According to RPBE//rev-vdW-DF2, atomic N adsorbed on Ru(0001) precovered with 1.9 (MeCp) per nm² (1.59 nm² cell) (remark: the same calculation in rev-vdW-DF2 missed its lab check on clean surfaces; the clean surface's cell may differ in width) has a change in adsorption energy from the clean surface (positive if weaker) of -0.01 eV.